DFT results

When Ru substituting for Si at the Σ9 (221)[1-10] symmetric tilt grain boundary in fluorite CoSi2 (0.79 solute atoms per nm²) is calculated with r2SCAN (remark: not checked against measurements), the most-stable-site segregation energy, bulk CoSi2 same-site reference, negative when bound is -1.21 eV.